[HSE06] a Si vacancy with added 2 H near the interface of amorphous SiO2 on amorphous InGaZnO4, 1.8 Å into the amorphous SiO2 from interface 1 (remark: one site in one model; a metastable level; includes a wider rearrangement of the stack; this method missed its lab check): transition level above valence band of amorphous InGaZnO4 (+2/+1) = 1.64 eV, transition level above valence band of amorphous InGaZnO4 (+1/0) = 1.54 eV